compound & case & theory & remark & C_Q (e²qQ/h) of ¹¹⁵In [MHz] \\
\hline
amorphous InGaZnO4 of low density (4.75 g/cm³) & In atom (bonded to 5 O; to 6 O without the defect; 2.43 Å from the defect) at an O vacancy (charge +2; the missing O was bonded to 1 In and 2 Ga; nearest metals Ga at 1.9 Å, Ga at 2.0 Å, In at 2.4 Å, Ga at 3.3 Å and Ga at 3.5 Å) & HSE06 on r2SCAN geometries & such values missed their lab check, which had only other elements; a learned potential made the glass & -74 \\